Computed values

compound; space group; case; method; cost of the cheapest exchange of two atoms by a learned potential, in cells that it relaxed and DFT didn't [eV]; height of the lowest other order in the smallest cells, or in any if it lies clearly below the crystal, by a learned potential, in cells that it relaxed and DFT didn't [meV per atom]
Se10 Sn4 Y9; Cmmm; pair: Se Sn; a learned potential; 1.69; 73
Cd5 Cs2 Se8 Sn1; C2/c; pair: Cd Sn; a learned potential; 0.42; 0.0
F4 Lu1 Na1; P3; pair: Lu Na; a learned potential; 0.61; 0.0
CuPd3O4; Pmna; pair: Cu Pd; a learned potential; 0.09; 1
Mn1 O4 Zn3; I-42m; pair: Mn Zn; a learned potential; -0.02; 0.0
ordered Ge0.75Si0.25O2; Cmmm; pair: Ge Si; a learned potential; 0.03; 0.0
Au1 Cu1 Si1 Te3; Cc; pair: Au Cu; a learned potential; 0.08; 0.0
Al4 Ca1 Ge4 Mg1 Zn4; P-3m1; pair: Ca Mg; a learned potential; 0.15; 2
Cu1 Ge1 Ir3 Na1 Sb2 Sn1 Ta3; R3m; pair: Ge Sn; a learned potential; -0.05; -5